At the transition-state theory on PBE0-D3(BJ) level, the gas-phase reaction MoO2F2 + H2 → MoO2HF + HF (remark: not checked against measurements) shows a log10 of the pseudo-first-order rate constant in s⁻¹ at 100 Pa of co-reactant and 200 °C of -12.6, a log10 of the pseudo-first-order rate constant in s⁻¹ at 100 Pa of co-reactant and 300 °C of -9.7 and a log10 of the pseudo-first-order rate constant in s⁻¹ at 100 Pa of co-reactant and 400 °C of -7.7.